First-principles data

Crystal  Space group  Case  Method  Remark  Result
RuO(CH₂CHCHCH₂)* → Ru(CH₂CHCHCH₂)* + O* on Ru(101̄5) precovered with 8.9 O/nm²  -  surface cell area 1.35 nm²  harmonic transition-state theory on r²SCAN+rVV10//rev-vdW-DF2  the same calculation in rev-vdW-DF2 missed its lab check on clean surfaces' barriers; the layer rearranges into a higher form than its reference, and a lower one may exist; the search may have missed a lower arrangement of the layer  log10 of the forward rate constant in s⁻¹ at 200 °C -1.7; log10 of the forward rate constant in s⁻¹ at 300 °C 0.9; log10 of the forward rate constant in s⁻¹ at 400 °C 2.7; log₁₀(k_−1/s⁻¹), reverse step, per site with θ = 1 for each reacting adsorbate, T = 300 °C 0.2
uncovered Ge(100)-p(2×2) with buckled surface dimers  -  reaction AlCl3 → AlCl2* + Cl* (dissociative adsorption), 1.28 nm² surface cell  r²SCAN+rVV10  not checked against measurements  adsorption energy before reaction (negative if bound) -1.78 eV; reaction energy from separated reactants to product -1.27 eV; reaction energy at the most stable site found, from separated reactants to product -1.41 eV
amorphous 1:4:1 indium-gallium-zinc oxide  -  O atom (bonded to 1 In and 2 Ga; 3.84 Å from the defect) at an O vacancy (charge 0; the missing O was bonded to 3 Ga; nearest metals Ga at 1.5 Å, Ga at 1.7 Å, Ga at 2.5 Å, Ga at 3.3 Å and Ga at 3.5 Å)  r²SCAN  not checked against measurements; a learned potential made the glass; with the core hole its sign may differ  initial-state chemical shift of the O 1s binding energy from its mean in the defect-free film -0.29 eV; initial-state O 1s core-level shift (CLS) from the same atom's binding energy in the pristine structure -0.03 eV
hydroxylated w-ZnO(0001) with a bridging OH coverage of 5.6 nm⁻²  -  S atom (in SH; bonded to H, and to Zn of the surface) of the adsorbed product of the step OH* + H2S → SH* + H2O, surface coverage 0.92 nm⁻²  HSE06 ΔSCF on r²SCAN+rVV10 geometries  its lab check passed, but had no case like this; the slab has an unscreened polarization field; the slab's own field lowers the top's lines by roughly 0.2 eV against the substrate's; the product may have lower forms  S 2p3/2 BE (vs. E_vac of the adsorbate-free surface, one-point calibration to experiment) 164.87 eV
the aqueous cleavage of the Si-N bond of Si(NH2)F2-NHSiH3 (a cluster model of silicon nitride) by HF with HCl  -  3 further explicit waters, etchant at 1 mol/L, its parts already together, associative path  ωB97M-V/SMD//B3LYP-D4  this method missed its lab check  electronic energy of the entrance-channel complex relative to the separated-reactant asymptote -53.0 kJ/mol; TS1 electronic energy relative to the free reactants (Si-F bond forms) -52.7 kJ/mol; electronic energy of the first intermediate (adduct) relative to the separated reactants -130.6 kJ/mol; E_el(TS2, 2 H transfers) − E_el(separated reactants) -108.3 kJ/mol; INT2 (adduct) electronic energy relative to infinitely separated reactants -127.4 kJ/mol; ΔE_el(TS3, Si–O formation) vs. separated reactants -136.0 kJ/mol
hydroxylated monoclinic HfO2(001), with 7.6 bridging OH per nm²  -  band of the O-H stretch of hydrogen-bonded OH bonded to two Hf (the lower in wavenumber of 2 such; one mode per cell) at the reacting site after the step O-H* + (O)2HfCl2* → (O)3HfCl* + HCl (earlier: HfCl4 binds at O-H and loses Cl as HCl, then the grafted group loses Cl as HCl to another O-H; one surface proton had also moved), 1.1 nm² cell  r²SCAN+rVV10  the product may have lower forms  mean bond distance of the stretching bonds 1.006 Å; Cartesian spring constant between the bonded atoms along the internuclear axis 29.7 eV/Å²; d_HB(H···O) 1.60 Å
aqueous cleavage of the Ge-O bond of GeH(GeH3)2-OH (a cluster model of germanium) by water  -  microsolvated by 3 additional waters, in pure water, associative channel  r²SCAN-D4/SMD//B3LYP-D4  this method missed its lab check  ΔG of the reactant complex vs. separated reactants (25 °C) 9.3 kJ/mol; Gibbs free energy of the intermediate (adduct) relative to the separated reactants at 25 °C 91.5 kJ/mol; ΔG of the product complex vs. separated reactants (25 °C) 7.8 kJ/mol
gas-phase proton-transfer reaction SiH₂I₂ + PH₃ → PH₂SiHI₂ + H₂  -  -  CCSD(T)//ωB97X-D3(BJ)  the same calculation in ωB97M-V missed its lab check on activation energies; its basis overbinds saddles with such heavy atoms, so the barrier is probably too low  enthalpy barrier at 298 K with respect to the free reactants on the singlet potential energy surface 229.1 kJ/mol
alpha-Al₂O₃  -  Au substituting for Al (Au_Al), charge +1, spin 1/2, about C1 symmetry, nucleus: O with 3 Al at 1.82 to 1.95 Å and 1 Au at 2.10 Å, 2.1 Å from the atom with the most spin  PBEsol on HSE06 geometries  -  a_iso(¹⁷O) -67.5 MHz; ¹⁷O anisotropic hfi parameter (A∥ − a)/2 -34.4 MHz; ¹⁷O quadrupolar coupling constant C_Q -3.92 MHz; spin density integrated over the atom's Voronoi cell 0.204 electrons
wurtzite AlN  P63mc  Be on Al's site next to C on N's site, charge 0, atom: Be with 3 N at 1.72 Å, part of the defect  r²SCAN  -  ground-state q_Bader(Be) 1.68 e
Mo  No. 229  random distribution of Mn on the Mo sublattice, concentration of 3.0 per 100 lattice sites, magnetic moments initialized parallel  GGA-PBEsol  -  average local moment magnitude 0.08 μB; largest local magnetic moment magnitude 2.21 μB
inward diffusion of chlorine at the Si-terminated (021) surface of C49 TiSi₂  -  axes a < c < b, 1.2 Cl atoms/nm², from its most stable site up to 2.37 Å deep to that 2.37 to 4.73 Å deep  BEEF-vdW on rescaled rev-vdW-DF2 geometries  not checked against measurements; the real surface would probably be partly covered by its own adatoms; metastable, as a structure with a displaced host atom lies over 1 eV lower; the saddle leads to a state with a displaced host atom; not the effective barrier, as the route passes a lower minimum that would trap the atom  saddle-point energy relative to the initial site, ZPE not included 1.86 eV
wurtzite-type GaN with lithium substituted on 2.08% and hafnium on 4.17% of the cation sites  -  zero stress, one Ga₄₅Hf₂LiN₄₈ SQS supercell, coherent switching path through the planar layered-hexagonal structure  r²SCAN  the same calculation in r2SCAN+rVV10 missed its lab check; real films switch at far lower fields  forward-switching intrinsic E_c, from the steepest gradient of the energy–polarization path 34.1 MV/cm; backward intrinsic coercive field (maximum-slope estimate from the switching path) 34.0 MV/cm
α-cristobalite SiO2(101) with 4.9 single silanols per nm²  -  reaction O-Sb(OEt)2* + H → O-Sb(OEt)* + EtOH (ligand's removal by a hydrogen atom; following O-H* + Sb(OEt)3 → O-Sb(OEt)2* + EtOH; the grafted Sb is bonded to one O of the surface), 1.63 nm² cell  transition-state theory on rev-vdW-DF2//r²SCAN+rVV10  not checked against measurements; a lower path may exist  log10 of the gas-surface reaction rate in s⁻¹ per free site at a reactant gas pressure of 1 Torr and 100 °C 1.5; log10 of the gas-surface reaction rate in s⁻¹ per free site at a reactant gas pressure of 1 Torr and 200 °C 2.2; log10 of the gas-surface reaction rate in s⁻¹ per free site at a reactant gas pressure of 1 Torr and 300 °C 2.7; log10 of the gas-surface reaction rate in s⁻¹ per free site at a reactant gas pressure of 1 Torr and 400 °C 3.0
bare Pt(111)  -  reaction H2O → OH* + H* (dissociative adsorption), 1.07 nm² cell  transition-state theory on rev-vdW-DF2//r²SCAN+rVV10  r2SCAN+rVV10 missed its lab check on barriers; its electronic state is in doubt  log₁₀ of the first-order rate constant for reaction from the adsorbed state, in s⁻¹, at 300 °C 5.0; log₁₀ of the first-order rate constant for reaction from the adsorbed state, in s⁻¹, at 400 °C 6.0
baddeleyite (ZrO₂)  -  Ge-Ta pair (Ge_Zr–Ta_Zr), charge 0, spin 1/2, about C1 symmetry, nucleus: Zr with 7 O at 2.05 to 2.28 Å, 3.65 Å from the atom with the most spin  DD-PBE0 on HSE06 geometries  hardly checked against measurements for such a metal; this charge is never the stable one; the isotropic part is numerically unsure by about 3 MHz; the isotropic part lacks core polarization  isotropic hyperfine parameter a for zirconium-91 -6.97 MHz
gaseous GeMe3(CH2Ph)  -  name: (benzyl)trimethylgermane  G0W0@ωB97X-D3(BJ)//ωB97X-D3(BJ)  -  ionization energy of occupied level 13, counted from the highest, degenerate levels grouped 16.0 eV; ionization energy of occupied level 14, counted from the highest, degenerate levels grouped 16.9 eV; ionization energy of occupied level 15, counted from the highest, degenerate levels grouped 18.9 eV; ionization energy of occupied level 16, counted from the highest, degenerate levels grouped 19.5 eV
wurtzite-type GaN with calcium substituted on 8.33% and titanium on 8.33% of the cation sites  -  film orientation (0001), biaxial strain +2%, one Ga₄₀Ca₄Ti₄N₄₈ SQS, switching path: uniform, via layered hexagonal  r²SCAN  the same calculation in r2SCAN+rVV10 missed its lab check; real films switch at far lower fields  forward-switching intrinsic E_c, from the steepest gradient of the energy–polarization path 29.0 MV/cm; backward intrinsic coercive field (maximum-slope estimate from the switching path) 27.6 MV/cm
surface reaction MoCl₅* + H* ⟶ MoCl₄* + HCl* over Si-terminated Mo₃Si(110) with 14.8 nm⁻² of preadsorbed H  -  surface cell area 1.35 nm²  RPBE//rev-vdW-DF2  the layer rearranges into a higher form than its reference, and a lower one may exist; only an estimate, as no saddle converged  E_TS − E_IS, with the reactants adsorbed separately as the initial state 1.21 eV
amorphous Ga-Zn mixed oxide with a molar Ga-to-Zn ratio of 1:1  -  Zn atom (with a share of the trapped electrons; neighbours O at 1.92, 1.99 and 2.00 Å; nearest metal Zn at 2.55 Å; 1.64 Å from the defect) at an O vacancy (charge 0; the missing O was bonded to 1 Ga and 3 Zn; nearest metals Zn at 1.6 Å, Zn at 1.6 Å, Zn at 1.9 Å, Ga at 2.2 Å and Ga at 3.2 Å)  LAK on r²SCAN geometries  such values missed their lab check; a learned potential made the glass  ⁶⁷Zn quadrupolar coupling constant C_Q -14.8 MHz; quadrupolar asymmetry parameter η_Q 0.43
a (110) superlattice of perovskite BaTiO3 and CaTiO3  -  1 and 1 cation planes in turn, stress-free, space group Amm2, pseudocubic axes a ≤ b  LDA  not checked against measurements; functionals give different forms of the perovskite cell  mean Ti polar displacement ⟨u_a⟩ 0.000 Å; mean polar displacement Δ_Ti along b 0.259 Å; site-averaged Ti polar displacement δ_c 0.000 Å
a-InGaZnO₄ terminated by OH at an areal density of 6.9 nm⁻²  -  band of the O-H stretch of hydrogen-bonded OH bonded to two Zn (one mode per cell) at the reacting site after the step O-H* + WF6 → O-WF5* + HF, cell area 1.2 nm²  GGA-PBEsol  not checked against measurements; one small patch, and a learned potential made the glass; the product may have lower forms  infrared intensity I_⊥ (per cell, field perpendicular to the surface plane) 110 km/mol
GaN  No. 186  struck Ga lattice atom, wurtzite, PKA bonded to 4 N, 192-atom supercell at 0 K, recoil along [-0.52 1 -0.48 0.13], 41° from the nearest bond direction, impact parameter 0.5 Å to the Ga atom 3.2 Å ahead, single trajectory at 46.9 eV recoil energy  r²SCAN molecular dynamics  -  potential energy relative to the perfect crystal at 652.46 fs 22.32 eV
ordered In₀.₅Al₀.₅P  No. 115  F substituting for P (F_P)  HSE  -  shortest F–Al bond length, q = +2 1.77 Å; F off-site displacement, q = +2 0.76 Å; shortest F–Al bond length, q = 0 1.90 Å; F off-site displacement, q = 0 1.18 Å; shortest F–Al bond length, q = -2 1.70 Å; F off-site displacement, q = -2 1.14 Å